With PBEsol, we obtain for the band of the wag of CH2 bonded to two C (one mode per cell) at the reacting site after the step O-H* + O-Si(nPr)Cl2* → (O)2Si(nPr)Cl* + HCl (earlier: Si(nPr)Cl3 binds at O-H and loses Cl as HCl) on amorphous SiO2 with 4.1 OH per nm² (1.5 nm² cell) (remark: not checked against measurements; one small patch, and a learned potential made the glass; the product may have lower forms; rough, from few k-points) an integrated IR absorption intensity per cell, summed over both in-plane polarisations of 9.4 km/mol.